Computed values

Calculations on GeSi3 in P-4m2 (+2% biaxial strain in the (100) plane) with GFN1-xTB (tight binding) yield a lowest zone-centre optic mode frequency (negative when imaginary) of 106.3 1/cm. With MACE-MPA-0 (machine-learned potential), we obtain for PbSi5N8 in Pm a lowest zone-centre optic mode frequency (negative when imaginary) of 52.04 1/cm. With WC, we obtain for Al3P2As in I-4m2 a lowest zone-centre optic mode frequency (negative when imaginary) of 101.8 1/cm. With DFT-PBE, we obtain for MgCdZnTe3 in P3m1 a lowest zone-centre optic mode frequency (negative when imaginary) of 29.68 1/cm. With SevenNet-l3i5 (machine-learned potential), we obtain for Cd2Cu2S3Se in Cm a lowest zone-centre optic mode frequency (negative when imaginary) of 40.74 1/cm. Calculations on ZnHgSSe in R3m with MACE-MPA-0 (machine-learned potential) yield a lowest zone-centre optic mode frequency (negative when imaginary) of 36.29 1/cm. Calculations on InTe in P-6m2 with PET-OMat-S+D3(BJ) (machine-learned potential) yield a lowest zone-centre optic mode frequency (negative when imaginary) of 18.75 1/cm. With Stillinger-Weber (force field), we obtain for Cd3ZnSeTe3 in R3m a lowest zone-centre optic mode frequency (negative when imaginary) of 38.15 1/cm.